crystal & symmetry & system & functional & result \\
\hline
Na6ZnS4 & P63mc & - & r2SCAN & average Na vibrational frequency ω_av 160 1/cm; average Zn vibrational frequency ω_av 149 1/cm; average S vibrational frequency ω_av 199 1/cm \\
SrCaB5O9Cl·H2O & P1 & holes & r2SCAN + SOC & largest ratio of power factor to scattering time at room temperature 9.1 ×10¹⁰ W/(m K² s); largest ratio of power factor to scattering time at 600 K 9.2 ×10¹⁰ W/(m K² s); largest ratio of power factor to scattering time at 900 K 8.1 ×10¹⁰ W/(m K² s) \\